Computed values

Compound	Symmetry	Case	Method	Remark	Result
polar orthorhombic (Pca21) HfO2 with Gd on 12.5% of the cation sites and compensating vacancies on 3.12% of the O sites	-	(111) film at 0% biaxial strain, one quasi-random Hf28Gd4O62 cell, uniform polarization reversal with the polar and spacer layers swapping roles	r²SCAN	not checked against measurements	switching barrier 50.0 meV per formula unit; energy of the reversed state relative to the start, with the dopants left in place 44.0 meV per formula unit; spontaneous polarization (half the charge switched along c) 41.3 μC/cm²
orthorhombic TiSi2 (titanium disilicide)	Cmcm	one Br atom captured by the Ti monovacancy, nearest neighbors of Br: 8 Si	r²SCAN	-	Bader charge of Br -0.87 e; Bader volume of Br 19.2 Å³
Ga-Zn-O in the amorphous phase (Ga:Zn at. ratio 5:1)	-	O atom (bonded to 3 Ga; 3.01 Å from the defect) at an O vacancy holding one H (charge +1; as H on metal; the missing O was bonded to 3 Ga; nearest metals Ga at 1.8 Å, Ga at 2.3 Å, Ga at 3.1 Å, Zn at 3.1 Å and Ga at 3.5 Å)	HSE06 on r2SCAN geometries	such values missed their lab check; a learned potential made the glass	quadrupole coupling C_Q of ¹⁷O 5.50 MHz
fluorine incorporated in place of oxygen in an amorphous oxide of In, Ga and Zn in the atomic ratio 4:1:1	-	O site, d(In–O) = 2.07, 2.10, 2.23 Å in the defect-free cell	DD-PBE0	a learned potential made the glass; not checked against measurements; one site in one model; includes a lasting rearrangement of the glass	Fermi level, counted upwards from the conduction band minimum, at which the ion takes two electrons and parts into a neutral O vacancy and a distant ion (charge +1) 0.50 eV
Mo(PF3)6* dissociation into Mo(PF3)5* and PF3* on H-precovered Mo(110) (4.6 H/nm²)	-	1.75 nm² surface supercell	r2SCAN+rVV10//rev-vdW-DF2	the same calculation in rev-vdW-DF2 missed its lab check on clean surfaces' barriers; any barrier to entering the layer is left out; only an estimate, as no saddle converged	energy of the transition state relative to the gas-phase reactant -0.81 eV
thermal ALD of CuAl on Al/Cu-terminated η2-CuAl(001) (axes b < c < a) from Cu(P(CH3)3)(acac), then AlI3, then H2	-	doses: 10 Pa for 2 s then 100 Pa for 10 s then 100 Pa for 10 s, with 5 s purges, acac: acetylacetonate	a mean-field microkinetic model on RPBE//rev-vdW-DF2 (worse than guessing on published processes)	this model missed its lab check; growth from the precursor alone may be false; the model has no sink for the precursor's carbon, so any that stays limits growth; saturation is unsure, as dense layers rebuild the surface; no growth of CuAl, with solid Al2O3 favoured; that may be false, as this functional puts deposition too far uphill	net Al growth per cycle (300 °C) -0.039 atoms/nm²; net Cu growth per cycle (300 °C) -0.035 atoms/nm²
amorphous Al2O3 on amorphous SiO2	-	O atom (bonded to 1 Si at 1.70 Å and 2 Al at 1.85 to 1.94 Å; 4.7 Å from the defect's centre; 0.8 Å into the amorphous Al2O3 from the interface) at an O vacancy (charge +2; 2.6 Å into the amorphous Al2O3 from the interface) in a stack	r2SCAN ΔSCF on HSE06 geometries	atoms' shifts narrowly missed their lab check; one small model of the interface	core-level O 1s binding-energy shift (relative to the mean line inside the amorphous Al2O3 without the defect) 2.37 eV
the reaction Al(C2H5)* → Al* + C2H5* on Al-terminated Al3Ti(110) precovered with 10.7 C per nm²	-	1.4 nm² cell	harmonic transition-state theory on optB88-vdW//rev-vdW-DF2	the same calculation in rev-vdW-DF2 missed its lab check on clean surfaces' barriers; the surface itself rearranges; the layer rearranges into a lower form than its reference; the layer has a lower arrangement that the search missed; may include a further rebuilding of the surface	log10 of the backward rate constant in s⁻¹ (300 °C, per site at unit coverages) 6.0
Co/Cu(110) (single adatom, 3% biaxial compression)	-	-	transition-state theory on r2SCAN+rVV10	not checked against measurements; the prefactor is assumed, and may be tenfold off	rate per path of exchange with a surface atom (25 °C) 4.4e+08 s⁻¹; rate per path of exchange with a surface atom (100 °C) 2.9e+09 s⁻¹; rate per path of exchange with a surface atom (250 °C) 2.4e+10 s⁻¹; rate per path of exchange with a surface atom (400 °C) 7.9e+10 s⁻¹
normal Ge-Ge bond near the interface between nitrided GeO2 and Ge(001)	-	0.1 Å into the amorphous GeO2 from interface 2, at a site bonded to 3 Ge + 1 O, Fermi level at the VBM of Ge	HSE06	one site in one model; not converged with the cell's size; not checked against measurements	formation energy from the neutral site as built (charge -1) 2.02 eV
one adsorbed Y atom on an Rh(100) substrate	-	-	r2SCAN+rVV10	the program warned about an electronic state	distance to the nearest Rh atom (at its lowest site) 2.70 Å; height above the clean surface's outermost atom (at its lowest site) 1.94 Å; Bader charge (at its lowest site) 1.53 e; magnitude of its Hirshfeld spin moment (at its lowest site) 0.00 μB
amorphous SiO2 with a surface OH density of 4.1 nm⁻²	-	I atom (in I2Ti; bonded to Ti; one of 2 alike) of the adsorbed product of the step O-H* + O-TiI3* → (O)2TiI2* + HI (earlier: TiI4 binds at O-H and loses I as HI), adsorbed at a surface density of 0.69 × 10¹⁴ per cm²	HSE06 ΔSCF on r2SCAN+rVV10 geometries	its lab check passed, but had no case like this; one small patch, and a learned potential made the glass; the surface is metastable, as it has a lower form; the product may have lower forms	core-level I 3d5/2 binding energy (from the vacuum level of the adsorbate-free surface, calibrated to one measured line) 625.67 eV